First-principles data

r²SCAN predicts that monolayer GeS in the SnS structure (at -1% biaxial strain, in a form with the polar displacement turned along the zigzag axis, on the polar form's lattice) (remark: not checked against measurements) has an energy relative to the polar form of 938.36 meV per 4-atom cell.
r²SCAN+rVV10 gives an SnS-type monolayer of SnSe (at +2% strain along the zigzag axis with the other axis held, in a form with no polar shift, on the polar form's lattice) (remark: not checked against measurements) an energy relative to the polar form of 83.68 meV per 4-atom cell.
GGA-PBEsol predicts that SnS-type monolayer SnS (at +4% strain along the armchair axis with the other axis held, in a form with the cell's two metals shifted opposite ways, on the polar form's lattice) (remark: not checked against measurements) has an energy relative to the polar form of 32.49 meV per 4-atom cell.
GGA-PBEsol gives monolayer GeSe in the SnS structure (at -2% strain along the zigzag axis with the other axis held, in a form with the polar displacement turned along the zigzag axis, on the polar form's lattice) (remark: not checked against measurements) an energy relative to the polar form of 28.06 meV per 4-atom cell.